Calculated properties

| Compound | Space group | Theory | Remark | Result |
|---|---|---|---|---|
| ZrSn2Br8 | C2/m | r2SCAN+rVV10 shifted to the HSE06 gap | - | onset of direct absorption at 1 per μm 3.01 eV; calculated onset above band gap 0.16 eV; onset of direct absorption at 10 per μm 3.05 eV; direct absorption at 589 nm 0.00 per μm; efficiency of an ideal solar cell 0.5 μm thick by direct absorption 4.2 % |
| CaPt3As | P4/nmm | r²SCAN | metallic, and in good metals electrons carry most of the heat | bulk over shear modulus 2.57; longitudinal sound speed 4.14 km/s; transverse sound speed 2.09 km/s; mean sound speed 2.35 km/s; Debye temperature 264 K; minimum lattice thermal conductivity 0.66 W/(m K) |